First-principles data

formula & symmetry & method & result \\
\hline
ZnSb2O6 & P42/mnm & DFT (r2SCAN) & hole mass in the heaviest direction 10.58 mₑ; holes' distance to the next band at their edge 0.12 eV; electrons' least distance to the next band, among the states near their edge 2.35 eV; holes' least distance to the next band, among the states near their edge 0.00 eV; distance from the electrons' edge to the other spin's 0.00 eV; distance from the holes' edge to the other spin's 0.00 eV \\
LiLuNiSn & F-43m & r2SCAN+rVV10 & hole mass in the heaviest direction 0.30 mₑ; holes' distance to the next band at their edge 0.90 eV; electrons' least distance to the next band, among the states near their edge 1.22 eV; holes' least distance to the next band, among the states near their edge 0.38 eV; complexity factor of the electrons 13.9 \\
LiCrTiS4 & P2/m & r2SCAN+rVV10 & hole mass in the heaviest direction 10.23 mₑ; holes' distance to the next band at their edge 0.02 eV; electrons' least distance to the next band, among the states near their edge 0.27 eV; holes' least distance to the next band, among the states near their edge 0.00 eV \\
Lu2CI2 & R-3m & r2SCAN+rVV10 & hole mass in the heaviest direction 3.48 mₑ; holes' distance to the next band at their edge 0.00 eV; electrons' least distance to the next band, among the states near their edge 2.87 eV; holes' least distance to the next band, among the states near their edge 0.00 eV; mean hole mass within the layers 0.41 mₑ \\
CuTe2I & P21/c & r2SCAN+rVV10 & hole mass in the heaviest direction 2.13 mₑ; holes' distance to the next band at their edge 0.25 eV; electrons' least distance to the next band, among the states near their edge 0.00 eV; holes' least distance to the next band, among the states near their edge 0.00 eV; mean hole mass within the layers 1.40 mₑ \\
calcite-type GaBO3 & R-3c & DFT (r2SCAN) & hole mass in the heaviest direction 3.39 mₑ; holes' distance to the next band at their edge 0.00 eV; electrons' least distance to the next band, among the states near their edge 2.19 eV; holes' least distance to the next band, among the states near their edge 0.00 eV \\
BaCa3Te4 & P63/mmc & r2SCAN+rVV10 & hole mass in the heaviest direction 0.94 mₑ; holes' distance to the next band at their edge 0.21 eV; electrons' least distance to the next band, among the states near their edge 0.00 eV; holes' least distance to the next band, among the states near their edge 0.11 eV \\
AgAlS2 & P-4m2 & r2SCAN+rVV10 & hole mass in the heaviest direction 1.85 mₑ; holes' distance to the next band at their edge 0.00 eV; least vertical distance from the electrons' band to the next, near its edge 1.14 eV; holes' least distance to the next band, among the states near their edge 0.00 eV \\